As for Si in plane 1 (site 1, with 3 Ti, 2 Ge and 1 Si as neighbours) at a contact of amorphous Ti0.62(Si,Ge)0.38 on Si0.5Ge0.5, sample 3 was studied in r2SCAN (VASP, unrelaxed), where its segregation energy from the bulk equals -1.31 eV and its shift of the electron barrier equals -0.175 eV.